Within r2SCAN+rVV10, Sb2S3 (100) (Pnma) with a CaF2 (110) (Fm-3m) overlayer is found to have an interface separation energy of 0.283 J m-2, a minimum interfacial distance of 2.81 angstrom and an interface dipole of -0.507 eV. Within r2SCAN+rVV10, BiTaO4 (010) (Pnna) with a CrB4 (100) (Pnnm) overlayer (remark: this method failed a lab check: work of separation) is found to have an interface separation energy of 2.22 J m-2.